Computed values

## ordered W0.5Mo0.5Si2(1 0 0) surface (C2/m), 3.9 Å thin film
PBE results
WF: 4.47 eV

## Ba2N(11-20) surface (R-3m), 7.9 Å thin film
LDA results
WF: 0.60 eV

## Pb2Rh(1 0 1) surface (I4/mcm), 6.7 Å thin film
PBE results
WF: 3.95 eV

## ordered Hf0.5Zr0.5SeTe (P2/m), 2D sheet, 4L
PBE+D3(BJ) results
WF: 4.94 eV

## C14 Laves phase Co2Ta(10-10) surface, 8.3 Å thin film
PBE results
WF: 4.31 eV

## AgW2(11-20) surface (P-3m1), 4.6 Å thin film
LDA results
WF: 4.98 eV

## Sr2CuO3 (Immm), (001) surface, 12.7 Å film
r2SCAN results
WF: 2.19 eV

## WMoO4 (Cmmm), (010) surface, 14.0 Å film
r2SCAN results
WF: 5.30 eV